Simulation summary

Calculations on Mg2Cd2Se3Te (P3m1) (+3.6% biaxial strain in (0001), no Poisson relaxation) with DFT-PBEsol yield a calculated smallest direct gap of 0.731 eV.
Calculations on clinopyroxene MgGeO3 (C2/c) with revPBE yield an electron effective mass of 0.36 m_e.